Within r²SCAN, tetragonal copper manganese hafnium sulfide Cu2MnHfS4 [I-42m, #121] is found to have a volume of 20.2 Å³ per atom.
Within r²SCAN, orthorhombic intermetallic Pd8AgBi2 [Immm, #71] is found to have a volume of 17.4 Å³ per atom.
hexagonal intermetallic LaRu2Ga3 [P6/mmm, #191] was studied in r²SCAN, where its volume equals 17.9 Å³ per atom.
orthorhombic barium strontium germanide Ba2SrGe2 [Immm, #71] was studied in r²SCAN, where its volume equals 35.4 Å³ per atom.
CsRb2LiO2 [Pnnm] was studied in r2SCAN+rVV10, where its volume equals 23.3 Å³ per atom.
Within r²SCAN, tetragonal intermetallic V2Rh9Ir [P4/mmm, #123] is found to have a volume of 13.6 Å³ per atom.
Within r²SCAN, V3MnPd12 [P4/mmm] is found to have a volume of 14.7 Å³ per atom.
Within r2SCAN+U+rVV10, monoclinic cerium iron chloride CeFeCl6 [C2/m, #12] is found to have a volume of 25.8 Å³ per atom.
triclinic lithium silver neptunium chloride Li2AgNpCl8 [P-1, #2] was studied in r2SCAN+U, where its volume equals 26.7 Å³ per atom.
orthorhombic intermetallic Rb3AuSn4 [Pmmn, #59] was studied in r²SCAN, where its volume equals 39.8 Å³ per atom.
Within r²SCAN, trigonal Ti4CNS2 [P-3m1, #164] is found to have a volume of 12.3 Å³ per atom.
hexagonal intermetallic LaMg3Pd2 [P6/mmm, #191] was studied in r²SCAN, where its volume equals 21.3 Å³ per atom.
Within r²SCAN, Mg4CrRh5 [P4/mmm] is found to have a volume of 14.5 Å³ per atom.
Within r²SCAN, Ti3P-type La3Ge is found to have a volume of 32.3 Å³ per atom.
Within r2SCAN+rVV10, rhombohedral europium tin bromide Eu2SnBr6 [R-3m, #166] is found to have a volume of 34.8 Å³ per atom.
MnGaNbO6 [P42nm] was studied in r2SCAN+U, where its volume equals 10.3 Å³ per atom.